Computed values

compound, space group, case, method, result, experiment
MoN4Zr3, P-6m2, -, DFT-r2SCAN, "near-Fermi-level density of states (DOS, window half-width ≈ 0.2 eV) 0.525 states/eV per atom", -
AsMn2Na2P, P4mm, "Sb_{P} center, 1 out of 4", DFT (LDA), "near-Fermi-level density of states (DOS, window half-width ≈ 0.4 eV) 0.603 states/eV per atom; DOS spin polarization near EF -15.86 %; total spin magnetic moment of the cell 14.85 μB; largest single-site spin moment (m_max) 2.094 μB", -
Ge3Pt4Si, Pm, -, DFT-PBEsol, formation energy per atom -0.6 eV/atom, -
IrRu2, -, "(0001)-oriented film, ~13 Å thick ({111} of the parent cubic lattice), outermost Ru replaced by Ag", revPBE, computed band gap 0.0 eV, -
CdO2Pd, Pmna, -, DFT-PBE, formation energy per atom -0.7 eV/atom, -
zinc-blende GaSb, F-43m, "(110) surface, 6.5 Å film", DFT-HSE06, electron affinity 4.6 eV, "electron affinity 4.06 eV (single crystal, (110) face, photoelectric threshold minus gap)"
Co3Ge2, P-6m2, "(11-20) surface, 3.9 Å film", DFT-PBE, work function 4.8 eV, -
Ba2NbO6Zr, P4/mmm, "neutral V_{O} center (next to 1 Nb and 1 Zr), 30-site supercell, all Δμ = 0 relative to the elemental phases", MACE-MPA-0 (machine-learned potential), formation enthalpy 6.3 eV, -